With r2SCAN+rVV10, we obtain for IrIn10S10 in Pbam a formation energy per atom of -0.63 eV atom⁻¹.
Calculations on C22H32N2O11 in P1 with r2SCAN+rVV10 yield a formation energy per atom of -0.46 eV atom⁻¹.